MACE-MPA-0 (machine-learned potential) run on rhombohedral Mn1 Se1 (R-3m, #166), neutral antisite selenium on the manganese sublattice (Se_Mn) (7-fold site), 24-atom cell, Se-rich growth conditions (remark: not the ground state) finished: E_form = 0.8 eV
MS-B86bl run on monoclinic Mg1 Sc1 Zn3 (P2_1/m, #11), neutral native scandium interstitial (Sc_i), supercell size: 40 atoms, reference: pure elements (remark: doubtful: it includes the strain energy of another functional's geometry) finished: E_form = 1.9 eV
r2SCAN run on S1 Te1 W1, neutral sulfur monovacancy (V_S) in a sheet, supercell size: 36 atoms, reference: pure elements finished: E_form = 3.2 eV
GAM run on Fe2Pt2PdNi3 (P4mm), neutral Ni-on-Fe antisite (next to 4 Ni, 4 Pd and 4 Pt), 32-atom cell, from the pure elements (remark: doubtful: it includes the strain energy of another functional's geometry) finished: E_form = 0.4 eV
r2SCAN+SOC run on hexagonal Ga1 Pd2 Sr1 (P6_3/mmc, #194), neutral strontium monovacancy (V_Sr), supercell size: 32 atoms, reference: pure elements (remark: doubtful) finished: E_form = 3.3 eV
BEEF-vdW run on tetragonal Ni1 Pt1 Ti1 Zn1 (I-4m2, #119), neutral zinc monovacancy (V_Zn), supercell size: 32 atoms, reference: pure elements (remark: doubtful: it includes the strain energy of another functional's geometry) finished: E_form = 1.0 eV
HSE06 run on orthorhombic S2 Sc3 Si1 (Immm, #71), neutral native sulfur interstitial (S_i), supercell size: 30 atoms, reference: pure elements (remark: doubtful: it includes the strain energy of another functional's geometry) finished: E_form = 1.8 eV
r2SCAN run on monoclinic Hf1 Nb2 O8 Ti1 (C2, #5), neutral niobium monovacancy (V_Nb), supercell size: 36 atoms, reference: pure elements finished: E_form = 1.3 eV